Crystal & Symmetry & System & Functional & Result \\
\hline
monoclinic ZnMgO2 & Cm & +2.4% uniaxial strain along [010] & DFT (PBEsol) & hole eff. mass (directional harmonic avg.) 0.965 m_0; strain energy 2.251 meV atom⁻¹; σ_uniaxial (tensile > 0) 2.587 GPa \\
trigonal Mo2W2S3Se5 & P3m1 & -3% biaxial strain in the (0001) plane, other dimensions held & GLLB-SC & hole eff. mass (directional harmonic avg.) 1.293 m_0 \\
tetragonal Mg5S4Se & I-4m2 & - & PBEsol+D3(BJ) & hole eff. mass (directional harmonic avg.) 0.999 m_0 \\
rhombohedral KO3Br & R3m & +1.5% shear strain between [0001] and [11-20] & r2SCAN meta-GGA & hole eff. mass (directional harmonic avg.) 1.429 m_0; strain energy 0.335 meV atom⁻¹; σ_shear 0.278 GPa \\